SbSe2 [C2/m], constrained to the AsSe2 lattice by rev-vdW-DF2 (remark: doubtful: it relaxed to a cell whose proportions differ from the given one's by over 8%) => hole effective mass mh* harmonically averaged over directions 0.189 m_e
cubic perovskite thallium manganese fluoride by TASK (remark: doubtful) => hole effective mass mh* harmonically averaged over directions 4.714 m_e
pentafluorophenylsilver [Cmcm], +3.38% shear deformation between [001] and [100] by DFT-LDA => hole effective mass mh* harmonically averaged over directions 1.051 m_e
F [I4/m], at 8 GPa by rev-vdW-DF2 => hole effective mass mh* harmonically averaged over directions 3.483 m_e
Ta3NaCs2O9 [P-3m1] by TASK (remark: doubtful) => hole effective mass mh* harmonically averaged over directions 1.491 m_e
IrN2 [P21/c] by r²SCAN => hole effective mass mh* harmonically averaged over directions 0.387 m_e
C8H6N2O2S4 [P-1] by EV93 => hole effective mass mh* harmonically averaged over directions 0.937 m_e
SnHf2S6 [P-3m1] by rev-vdW-DF2 => hole effective mass mh* harmonically averaged over directions 0.779 m_e
ScGa5B2N8 [P3m1], on the lattice of ScAl5B2N8 by TM => hole effective mass mh* harmonically averaged over directions 0.728 m_e
HgMg2S2Te [Cm] by TASK (remark: doubtful) => hole effective mass mh* harmonically averaged over directions 0.736 m_e